Computed values

amorphous Ga-Zn oxide (Ga:Zn = 2:1), Zn atom (bonded to 4 O; 3.81 Å from the defect) (the lower in coupling of 2 such) at an O vacancy (charge 0; the missing O was bonded to 2 Ga and 1 Zn; nearest metals Ga at 1.4 Å, Ga at 1.7 Å, Zn at 2.1 Å, Ga at 3.5 Å and Ga at 3.8 Å) by HSE06 on r2SCAN geometries (remark: such values missed their lab check; a learned potential made the glass; the sign means little, as η is near 1) → C_Q(⁶⁷Zn) -22.6 MHz
polar orthorhombic (Pca21) HfO2 with Mg on 6.25% of the cation sites and W on 6.25% of the cation sites, stress-free, one quasi-random Hf28Mg2W2O64 cell, uniform polarization reversal with oxygen crossing the cation planes, through Pbcm by PBEsol (remark: the same calculation in r2SCAN+rVV10 missed its lab check; real films switch at far lower fields) → intrinsic coercive field from max. dE/dP along the path, forward switching 17.8 MV/cm, intrinsic switching field from the maximum slope of the energy path, backward 17.0 MV/cm